Crystal & Theory & Remark & Result \\
\hline
an O vacancy in amorphous In-Sn oxide (In:Sn = 9:1) & HISS & a learned potential made the glass; not checked against measurements; some of its traps are shallow in r2SCAN, and may ionise in a larger cell; leaves out sites that trap nothing; at some sites another trap is over 1 eV lower & site-to-site variation (standard deviation) of the +2/0 defect level 0.49 eV; site-to-site variation (standard deviation) of the +2/0 level, after any energetically favorable hop at each charge 0.46 eV; σ[ε(+2/0)] over sites, both charges kept on one site 0.46 eV \\
H interstitial in amorphous In-Si-O (In:Si = 14:1) & DFT-HSE06 & a learned potential made the glass; not checked against measurements; the RPA puts such levels lower in energy; some of its traps are shallow in r2SCAN, and may ionise in a larger cell & site-to-site variation (standard deviation) of the +1/-1 defect level 0.24 eV; site-to-site variation (standard deviation) of the +1/-1 level, after any energetically favorable hop at each charge 0.23 eV \\
H interstitial in amorphous In-Ge-O (In:Ge = 5:1) & DD-PBE0 & a learned potential made the glass; not checked against measurements; some of its traps are shallow in r2SCAN, and may ionise in a larger cell & site-to-site variation (standard deviation) of the +1/-1 defect level 0.18 eV; site-to-site variation (standard deviation) of the +1/-1 level, after any energetically favorable hop at each charge 0.18 eV \\
an O vacancy holding one H in amorphous In-W oxide (In:W = 14:1) & DFT-r2SCAN & a learned potential made the glass; not checked against measurements; the RPA puts such levels lower in energy; single trapped electrons weren't searched, and may be lower in hybrids; some of its traps are shallow in r2SCAN, and may ionise in a larger cell; leaves out sites that trap nothing; at some sites another trap is over 1 eV lower & site-to-site variation (standard deviation) of the +1/-1 defect level 0.30 eV; site-to-site variation (standard deviation) of the +1/-1 level, after any energetically favorable hop at each charge 0.26 eV \\